Calculations on SnTa2CGe2 (I-4m2) with GGA-PBEsol yield a cell volume per atom of 21.3 Å³/atom.